{"compound": "NaHgMnCl6", "space_group": "C2/c", "method": "r²SCAN+U+rVV10", "effective mass of holes in a direction inclined at 5° to [101] [m₀]": 14, "hole effective mass along b [m₀]": 21, "m* of holes at 22° from the a-axis [m₀]": 23}
{"compound": "FeCu3Zn4", "space_group": "P4/mmm", "method": "DFT (r2SCAN)", "average net Bader charge per Fe atom [e]": 0.12, "average net Bader charge per Cu atom [e]": -0.15, "average net Bader charge per Zn atom [e]": 0.08}
{"compound": "HfAuGa2", "space_group": "P4/mmm", "method": "DFT (r2SCAN)", "modulus of elasticity in shear [GPa]": 51.9, "modulus of elasticity in tension [GPa]": 138, "lateral contraction ratio ν": 0.33, "mass per unit volume [g cm⁻³]": 12.5, "B [GPa]": 132, "universal elastic anisotropy (AU)": 0.38}
{"compound": "Ti3NbN", "space_group": "C2/m", "method": "DFT (r2SCAN)", "ωp [eV]": 2.65, "root-mean-square Fermi velocity [×10⁵ m/s]": 1.97, "bulk resistivity × electron mean free path [×10⁻¹⁶ Ω m²]": 15.3, "plasma frequency along the direction where it is lowest [eV]": 2.39, "Drude plasma energy (maximum over directions) [eV]": 3.03, "ρ × λ (best axis) [×10⁻¹⁶ Ω m²]": 12.1}
{"compound": "Sc2Fe3Al", "space_group": "P63/mmc", "method": "DFT (r2SCAN)", "L*": 79, "CIELAB a*": 0.00, "CIE 1976 b* coordinate": 0.00, "CIELAB chroma": 0.00}
{"compound": "SrMo3O6(PO4)2", "space_group": "P21/m", "method": "r²SCAN+U", "hole effective mass along b [m₀]": 2.1}
{"compound": "ordered Ti2Ge0.5Si0.5N", "space_group": "P-6m2", "method": "DFT (r2SCAN)", "nearest-neighbour bond length d(Ti–N) [Å]": 2.09, "nearest-neighbour bond length d(Ti–Si) [Å]": 2.65, "nearest-neighbour bond length d(Ti–Ge) [Å]": 2.70}
{"compound": "TlVSbCl6", "space_group": "P312", "method": "hybrid DFT (HSE06)", "maximum absolute local magnetic moment on V (atomic-sphere integration) [Bohr magnetons]": 2.50}
{"compound": "K2CrO3", "space_group": "C2/c", "method": "hybrid DFT (HSE06)", "calculated Eg [eV]": 3.50}
{"compound": "TaNi3Pt4", "space_group": "I4/mmm", "method": "DFT (r2SCAN)", "formation enthalpy [eV/atom]": -0.40}
{"compound": "Li7CmO6", "space_group": "P1", "method": "DFT (r2SCAN)", "formation enthalpy [eV/atom]": -2.10}
{"compound": "LiMnCl3", "space_group": "R-3", "method": "r²SCAN+U shifted to the HSE06 gap", "ordinary index no at 589 nm (E ⊥ c)": 1.80, "nc(589 nm)": 1.79}